First-principles data

GW (G0W0@HSE06) gives ordered Cd0.75Hg0.25S (Pmm2) a calculated electronic band gap of 1.82 eV.
PBEsol gives Ni3Pt2CoFe2 (Pmmm) (at 16 GPa) a net spin moment of 1.26 Bohr magnetons per atom.
PBEsol predicts that Ni2MoCrTi4 (P4/mmm) has a cell volume per atom of 13.7 Å³/atom.
HSE06 predicts that CaMg5Se6 (C2/m) (+0.8% biaxial strain in the (100) plane) has a calculated electronic band gap of 2.95 eV.